compound	space group	method	enthalpy of formation [eV atom⁻¹]
Cs2Ba4Ag2Au21	C2/m, #12	DFT (r2SCAN)	-0.4